YbFe3NiSb12 (space group R-3)
functional: r²SCAN
shear modulus: 62 GPa
Young's modulus: 152 GPa

V3Fe2SiN (space group Fd-3m)
functional: r²SCAN
shear modulus: 144 GPa
Young's modulus: 355 GPa

MgZr(BO3)2 (space group R-3)
functional: r²SCAN
shear modulus: 82 GPa
Young's modulus: 209 GPa

Zr8C2N3 (space group C2/m)
functional: r²SCAN
shear modulus: 96 GPa
Young's modulus: 245 GPa

LiSm$_2$IrO$_6$ (space group P2$_1$/c, no. 14)
functional: r²SCAN
shear modulus: 60 GPa
Young's modulus: 157 GPa

Mg2HgTe3 (space group Cc)
functional: r²SCAN+rVV10
shear modulus: 13 GPa
Young's modulus: 35 GPa

Ti4V2O11 (space group P-1)
functional: r²SCAN+U
shear modulus: 93 GPa
Young's modulus: 244 GPa

indium monosulfide (space group P6$_3$/mmc, no. 194)
functional: r²SCAN+rVV10
shear modulus: 17 GPa
Young's modulus: 43 GPa

PaGe$_3$ (space group Pm-3m, no. 221)
functional: r²SCAN
shear modulus: 60 GPa
Young's modulus: 154 GPa

Al$_3$SiCN$_3$ (space group P3m1, no. 156)
functional: r²SCAN
shear modulus: 145 GPa
Young's modulus: 355 GPa

Ag2Sc3AsTe4 (space group R-3m)
functional: r²SCAN+rVV10
shear modulus: 28 GPa
Young's modulus: 72 GPa

RuNbN (space group P4/nmm, no. 129)
functional: r²SCAN
shear modulus: 155 GPa
Young's modulus: 397 GPa

NaSbSe$_2$ (space group Fd-3m, no. 227)
functional: r²SCAN+rVV10
shear modulus: 27 GPa
Young's modulus: 67 GPa

zirconium dichloride (space group P6$_3$/mmc, no. 194)
functional: r²SCAN+rVV10
shear modulus: 24 GPa
Young's modulus: 60 GPa

Sr$_6$PbFe$_4$O$_{10}$Br$_4$Cl$_2$ (space group Pmm2, no. 25)
functional: r²SCAN+U
shear modulus: 22 GPa
Young's modulus: 57 GPa

BaCaSi (space group F-43m, no. 216)
functional: r²SCAN+rVV10
shear modulus: 13 GPa
Young's modulus: 35 GPa

HfPd$_2$Ag$_3$ (space group P4/mmm, no. 123)
functional: GGA-PBEsol
shear modulus: 35 GPa
Young's modulus: 96 GPa

SnSbTe (space group P3m1, no. 156)
functional: r²SCAN+rVV10
shear modulus: 24 GPa
Young's modulus: 59 GPa

Ga$_3$OBr$_5$ (space group P-1, no. 2)
functional: r²SCAN+rVV10
shear modulus: 6 GPa
Young's modulus: 16 GPa

Ag$_2$ZnIn$_2$S$_5$ (space group Cm, no. 8)
functional: r²SCAN
shear modulus: 18 GPa
Young's modulus: 50 GPa

L12 ZrPt$_3$
functional: r²SCAN+rVV10
shear modulus: 116 GPa
Young's modulus: 301 GPa

DyLu3Hg4 (space group Im-3m)
functional: GGA-PBEsol
shear modulus: 27 GPa
Young's modulus: 73 GPa

CdIn$_6$Sb$_4$Se$_4$ (space group F-43m, no. 216)
functional: r²SCAN+rVV10
shear modulus: 17 GPa
Young's modulus: 44 GPa

CuHg$_2$CdGaTe$_5$ (space group C222$_1$, no. 20)
functional: r²SCAN+rVV10
shear modulus: 17 GPa
Young's modulus: 46 GPa